Calculated properties

According to rev-vdW-DF2, CH3 on Cl-precovered Rh(211) (5.6 Cl/nm²) (slab cell with a surface area of 1.07 nm²) has a minimum adsorbate–surface C–Rh distance of 2.09 Å and a C–H bond distance in the adsorbate of 1.10 Å.